DFT results

According to r2SCAN, P_{S} (next to 1 Cu and 3 Zn) in CuZnS2 (P3m1) (25% P-doped, under +2% (0001) epitaxial strain) has a density of states within about 0.4 eV of the Fermi level of 0.657 states/eV per atom. According to PBE, a (11-20) film of Bi (about 14 Å thick) has a density of states within about 0.2 eV of the Fermi level of 0.286 states/eV per atom. At the r2SCAN level, the (0001) surface plane of 4H diamond (C) (P63/mmc) (H-terminated 8.3 Å slab) shows a distance between the film's outermost nuclei other than H of 6.676 Å and a shortest distance between two atoms other than H of 1.530 Å. At the PBE+D3(BJ) level, Bi_{W} (site 3 of 3) in W3MoSSe7 (P3m1) (1 of 9 replaced) shows a lattice constant a of 3.326 Å, a lattice constant c of 25.27 Å, a mean distance from the doped site to its 6 nearest neighbours of 2.803 Å and a change in volume per atom of 3.404 %. At the LDA level, the (11-20) surface of delafossite CuGaO2 (R-3m) (8.9 Å film) (remark: doubtful: it includes the strain energy of another functional's geometry) shows a surface energy of 1.27 J/m2. At the PBE+D3(BJ) level, ZrSnS2Se2 (P2/m) shows a mean spacing of the layers of 5.851 Å. According to r2SCAN, neutral As_{Al} (next to 3 As and 1 Sb) in Al5PAs2Sb2 (Cm) (supercell size: 30 atoms, reference: pure elements) (remark: doubtful: it includes the strain energy of another functional's geometry) has a defect formation energy of 2.30 eV. At the MACE-MPA-0 (machine-learned potential) level, Al_{Cd} in cubic perovskite CsCdF3 (1 of 7 replaced) shows a substitution energy of -4.37 eV. In the lab, bulk HfSe2 (P-3m1) shows a band gap of 1.13 eV. At the GLLB-SC level, a sheet of 1T-HfSe2 (P-3m1) (2 layers) shows a calculated band gap of 1.10 eV. According to PBE+D3(BJ), a neutral H interstitial in Ga4Te2SeS (P3m1) (32-atom cell) has a largest shift of a host atom of 0.726 Å. According to PBE, CdZnO2 (Pmc21) (remark: doubtful: the gap is so narrow that the bands may be crossed or inverted) has a calculated band gap of 0.08 eV. According to PBEsol, InAlAsSb (R3m) (remark: doubtful) has a density of states within about 0.2 eV of the Fermi level of 0.040 states/eV per atom. At the PBE level, the (110) surface of VCo2Si (Fm-3m) (6.0 Å film) shows a mean distance to the nearest neighbour of 2.378 Å, a distance between the film's outermost nuclei of 4.073 Å and a shortest distance between two atoms of 2.330 Å. At the PBE level, the (100) surface of WVO4 (Cmmm) (13.3 Å film) shows a work function of 4.67 eV. At the PBEsol level, WC-type MoP shows a density of states within about 0.2 eV of the Fermi level of 0.407 states/eV per atom and a mean Fermi velocity of 6.012 10⁵ m/s. At the rev-vdW-DF2 level, the (010) surface plane of GeSnO4 (Cmmm) (13.3-Å-thick slab) (remark: doubtful: it includes the strain energy of another functional's geometry) shows a surface energy of 1.28 J/m2.